Computed values

Calculations on Ba2Sr(BO3)2 in C2/m with r2SCAN yield an electronic permittivity of 3.17, an ionic permittivity of 9.41, a refractive index of 1.78, a birefringence of 0.101, a reflectance below the gap of 0.079 and an electronic polarisability of 16.2 Å³ per formula unit. Calculations on Ca2NCl in R-3m with HSE06 yield an electronic permittivity of 4.08, a refractive index of 2.02, a birefringence of 0.055, a reflectance below the gap of 0.114 and an electronic polarisability of 9.16 Å³ per formula unit.